AM05 run on ordered Nb4Mo0.5W0.5 [P-1] (remark: doubtful: it includes the strain energy of another functional's geometry) finished: E_mix (ref. Nb4Mo and Nb4W, both I4/m) = 0.622 meV per atom